DFT results

PBEsol ΔSCF on r2SCAN geometries run on alpha-GaN, calcium-fluorine pair (CaGa–FN), charge +1, atom: Ca with 3 N at 2.21 to 2.24 Å and 1 F at 2.22 Å, part of the defect (remark: such values missed their lab check, which had only other elements) finished: core-level Ca 2p binding-energy shift (relative to Ca on Ga's site at charge -1) = 1.56 eV
HSE06 ΔSCF on r2SCAN geometries run on m-O2Zr, calcium-silicon pair (CaZr–SiZr), charge -2, atom: Ca with 7 O at 2.20 to 2.43 Å, part of the defect (remark: such values missed their lab check, which had only other elements) finished: core-level Ca 2p binding-energy shift (relative to Ca on Zr's site at charge -2) = 0.51 eV
PBEsol ΔSCF on r2SCAN geometries run on fluorite CaF2, oxygen-yttrium pair (OF–YCa), charge 0, atom: Ca with 1 O at 2.30 Å and 7 F at 2.36 to 2.43 Å, 2.3 Å from the defect (remark: such values missed their lab check, which had only other elements) finished: core-level Ca 2p binding-energy shift (relative to the perfect crystal) = -0.59 eV